First-principles data

* Mg2ZrRh (No. 99): DFT (r2SCAN) G 30.0 GPa, Young's modulus of elasticity 78.5 GPa, Poisson's ratio 0.31, D_calc 5.16 g/cm^3, incompressibility K 66.9 GPa, universal anisotropic index 4.6
* YMo2Ge2C (No. 123): DFT (r2SCAN) G 78.2 GPa, Young's modulus of elasticity 204 GPa, Poisson's ratio 0.30, D_calc 7.46 g/cm^3, incompressibility K 172 GPa, universal anisotropic index 0.86
* LaIrGe2 (No. 63): DFT (r2SCAN) G 43.4 GPa, Young's modulus of elasticity 115 GPa, Poisson's ratio 0.33, D_calc 9.48 g/cm^3, incompressibility K 112 GPa, universal anisotropic index 0.25
* Sc3Ta2NbC6 (No. 12): DFT (r2SCAN) G 184 GPa, Young's modulus of elasticity 440 GPa, Poisson's ratio 0.20, D_calc 7.81 g/cm^3, incompressibility K 241 GPa, universal anisotropic index 0.03
* Na3WO4Cl (No. 129): DFT (r2SCAN) G 24.1 GPa, Young's modulus of elasticity 60.2 GPa, Poisson's ratio 0.25, D_calc 3.95 g/cm^3, incompressibility K 39.9 GPa, universal anisotropic index 0.07
* TiCoGe2 (No. 55): DFT (r2SCAN) G 85.7 GPa, Young's modulus of elasticity 217 GPa, Poisson's ratio 0.27, D_calc 7.55 g/cm^3, incompressibility K 152 GPa, universal anisotropic index 0.10
* α-MoSi2 (I4/mmm): DFT (r2SCAN) G 196 GPa, Young's modulus of elasticity 454 GPa, Poisson's ratio 0.16, D_calc 6.30 g/cm^3, incompressibility K 219 GPa, universal anisotropic index 0.10; vs expt.: shear modulus 166.5 GPa (tetragonal, about 96% dense, 6.041 g/cc), Young's modulus 407 GPa (ceramic, 5% porosity), Poisson's ratio 0.17 (ceramic), density 6.23 g/cm³ (powder), bulk modulus 193.5 GPa (tetragonal, sample density 6.041 g/cm3, about 97% dense)
* Li2SrSiTe4 (No. 121): r2SCAN+rVV10 G 15.6 GPa, Young's modulus of elasticity 40.0 GPa, Poisson's ratio 0.28, D_calc 4.48 g/cm^3, incompressibility K 29.9 GPa, universal anisotropic index 0.24
* Tb2Mg (No. 139): DFT (r2SCAN) G 22.0 GPa, Young's modulus of elasticity 55.3 GPa, Poisson's ratio 0.26, D_calc 6.46 g/cm^3, incompressibility K 37.1 GPa, universal anisotropic index 3.4
* Y2Pd3CuSi4 (No. 115): DFT (r2SCAN) G 50.2 GPa, Young's modulus of elasticity 134 GPa, Poisson's ratio 0.34, D_calc 6.65 g/cm^3, incompressibility K 138 GPa, universal anisotropic index 0.29
* Co6Ni5Rh (Cmmm): DFT (r2SCAN) G 73.0 GPa, Young's modulus of elasticity 197 GPa, Poisson's ratio 0.35, D_calc 9.44 g/cm^3, incompressibility K 210 GPa, universal anisotropic index 11
* CrTa2F12 (P-1): r2SCAN+U+rVV10 G 13.0 GPa, Young's modulus of elasticity 32.6 GPa, Poisson's ratio 0.26, D_calc 5.24 g/cm^3, incompressibility K 21.6 GPa, universal anisotropic index 1.5